Calculations on ZrTi2N3 (I4/mmm) with PBEsol yield an a-axis lattice constant of 3.077 Å and a unit cell dimension c of 13.01 Å.
Calculations on a 2D form of 6H-CdI2 (P-3m1) (4 layers) with vdW-DF yield an electron affinity χ of 4.31 eV.
With PBE, we obtain for Se_N (next to 6 W) in W2MoN3 (P-6m2) (under +2% of biaxial strain in the (0001) plane, 1 in 12) (remark: doubtful: it includes the strain energy of another functional's geometry) a substitutional energy of 4.33 eV.
With PBEsol, we obtain for V_N^{0} in γ-Ge3N4 (28-atom cell, N-rich) a formation energy of 2.44 eV.
With WC, we obtain for a gamma-CsPbI3(010) slab (Pnma) (4.9 Å film) an electron affinity χ of 2.73 eV.
Calculations on YSc2InN4 (I-4m2) with PBE yield an a-axis lattice constant of 4.677 Å and a unit cell dimension c of 9.326 Å.
With HSE06, we obtain for a Pb3SSe2(001) slab (Immm) (12.8 Å film) a theoretical lowest direct band-gap energy E_dir of 1.501 eV.
With HSEsol, we obtain for V_N^{0} (site 4 of 6) in GaAlB4N6 (Cm) (36-atom cell) (remark: doubtful) a total magnetic moment per cell of 0.250 μB and a largest atomic spin magnetic moment of 0.032 μB.